{"formula": "the reaction AlH3Br* → AlH2Br* + H* on Mo(110)", "xc": "rev-vdW-DF2", "remark": "this method puts whole depositions too far uphill; a bond is so stretched that an adsorbate may be little more than its pieces", "reaction energy for separately adsorbed reactants and products [eV]": -0.13}
{"formula": "reaction Si(CH3)(OC(CH3)(CHC(CH3)(O)))* → acac* + SiCH3* on Ru(0001)", "case": "acac: acetylacetonate", "xc": "r2SCAN+rVV10//rev-vdW-DF2", "remark": "not checked against measurements", "reaction energy for separately adsorbed reactants and products [eV]": -0.08}
{"formula": "decomposition of adsorbed SiIN(CH3)2 to adsorbed SiN(CH3)2 and adsorbed I on the silicon-terminated (10-11) face of hexagonal MoSi2", "xc": "r2SCAN+rVV10//rev-vdW-DF2", "remark": "not checked against measurements; the surface itself rearranges", "reaction energy for separately adsorbed reactants and products [eV]": -0.57}
{"formula": "pristine (100) surface of TiN", "case": "reaction [C4H9S]* + MoOCl4 → Cl* + [C4H9S]MoOCl3* at a full inhibitor layer of butanethiol (bound by BuSH → C4H9S* + ½ H2; 5.6 per nm²), less one molecule per cell,, lateral cell area: 1.78 nm²", "xc": "r2SCAN+rVV10", "remark": "not checked against measurements; other bonds change too; the reference layer relaxed to a lower form", "reaction energy to the fully separated products, referenced to the separated reactants [eV]": 0.44}
{"formula": "bare C54-TiSi2(001)", "case": "reaction HfCl4 → HfCl3* + Cl* at a full inhibitor layer of 3-hexyne (bound by hexyne → C6H9* + H*; 2.6 per nm²), 1.57 nm² cell", "xc": "optB88-vdW//r2SCAN+rVV10", "remark": "not checked against measurements; other bonds change too; the slab has a lower form", "reaction energy with the products still adsorbed, referenced to the separated reactants [eV]": 0.66}
{"formula": "*CHCO → *CHC + *O on CH3C*-precovered Rh(111), 6.0 CH3C* nm⁻²", "case": "simulation cell of 1.01 nm² in the surface plane", "xc": "r2SCAN+rVV10//rev-vdW-DF2", "remark": "not checked against measurements; the slab's lower magnetic state isn't used", "reaction energy for separately adsorbed reactants and products [eV]": 0.79}
{"formula": "the reaction SiBrCl3* → SiCl3* + Br* on Si-terminated Mo3Si(110)", "xc": "r2SCAN+rVV10//rev-vdW-DF2", "remark": "not checked against measurements; an adsorbed state has a lower form, perhaps behind a barrier", "reaction energy for separately adsorbed reactants and products [eV]": -1.21}
{"formula": "silicon (100)-(2×1) with a single fluorine on each dimer atom", "case": "etch step (*Ge)SiF3 → *GeF + SiF2(g) (SiF2 leaving; once the site has reacted with 2 F2; Ge in place of three of the site's Si neighbours), lateral cell area of 1.18 nm²", "xc": "r2SCAN+rVV10", "remark": "this method missed its lab check on desorption", "ΔE_r for forming the separated products [eV]": 3.48, "product desorption energy [eV]": 0.55}
{"formula": "splitting of adsorbed CO into C and O adatoms on Ni/Si-terminated NiSi(111)", "xc": "optB88-vdW//rev-vdW-DF2", "remark": "not checked against measurements; the surface itself rearranges", "reaction energy for separately adsorbed reactants and products [eV]": -1.08}
{"formula": "the reaction Ni(Cp)* → Ni* + (Cp)* on Ni-terminated δ-Ni2Si(100) (axes b < a < c)", "xc": "optB88-vdW//rev-vdW-DF2", "remark": "this method puts whole depositions too far uphill", "reaction energy for separately adsorbed reactants and products [eV]": 0.32}
{"formula": "the reaction cyclo[CCHCHCHCH]* → cyclo[CCCHCHCH]* + H* on Si-terminated CoSi2(111)", "xc": "r2SCAN+rVV10//rev-vdW-DF2", "remark": "not checked against measurements", "reaction energy for separately adsorbed reactants and products [eV]": 0.01}
{"formula": "CH3C(O)CC(CH2)O(ads) → CH3C(O)CC(CH)O(ads) + H(ads) on the Ir(211) surface", "xc": "rev-vdW-DF2", "remark": "not checked against measurements", "reaction energy for separately adsorbed reactants and products [eV]": -0.30}
{"formula": "pristine (111) facet of bixbyite-phase In2O3", "case": "etch step HF(g) → F (on 2 In) + H (on 1 O) (HF splitting its H-F bond, starting over In and O), periodic slab with a lateral area of 1.78 nm²", "xc": "rev-vdW-DF2//r2SCAN+rVV10", "remark": "not checked against measurements", "ΔE (separated reactants → product) [eV]": -1.86}
{"formula": "amorphous Si3N4 with 4.3×10¹⁴ cm⁻² NH2 and 4.3×10¹⁴ cm⁻² NH", "case": "reaction [C2H3O2]* + Mo(MeCp)(CO)2(NO) → [C2H3O2]Mo(MeCp)(CO)(NO)* + CO (Mo(MeCp)(CO)2(NO) = dicarbonyl(methylcyclopentadienyl)(nitrosyl)molybdenum) at a full inhibitor layer of acetic acid (bound by AcOH + NH2* → C2H3O2* + NH3; 4.3 per nm²), lateral cell area: 1.16 nm²", "xc": "optB88-vdW//r2SCAN+rVV10", "remark": "not checked against measurements; its edge-sharing tetrahedra may be unusually reactive; one patch of a glass that a learned potential made; the slab has a lower form", "reaction energy with the products still adsorbed, referenced to the separated reactants [eV]": 0.50, "reaction energy to the fully separated products, referenced to the separated reactants [eV]": 0.66}
{"formula": "the reaction Ir(acac)* + H* → Ir* + Hacac* on Al/Ir-terminated IrAl(110)", "case": "Hacac: acetylacetone (enol), acac: acetylacetonate", "xc": "optB88-vdW//rev-vdW-DF2", "remark": "this method puts whole depositions too far uphill", "reaction energy for separately adsorbed reactants and products [eV]": 0.53}
{"formula": "reaction Al(CH3)3Cl* + RhCl2* → Al(CH3)2Cl* + Rh(CH3)Cl2* on the Al/Rh-terminated RhAl(110) surface", "xc": "rev-vdW-DF2", "remark": "this method puts whole depositions too far uphill; a pose with a barely broken bond is lower", "reaction energy for separately adsorbed reactants and products [eV]": -0.43}